Calculated properties

When an As atom occupying a S lattice site (site 1 of 3) in orthorhombic Cd1 Cu2 S4 Si1 (Pmn21) (substituted fraction x = 1/16) is calculated with LDA (remark: doubtful), the total spin moment m_s of the cell is 0.246 μ_B and the maximum local spin moment is 0.036 μ_B.

We ran PBEsol on a neutral Cd vacancy (site 4 of 5) in rhombohedral Cd5 Se2 Te6 Zn3 (R3m) (supercell of 48 atoms) (remark: doubtful: the moment doesn't fit the electron count, so bands are partly filled on this k-mesh) and found that its total spin moment m_s of the cell is 0.732 μ_B and its maximum local spin moment is 0.070 μ_B.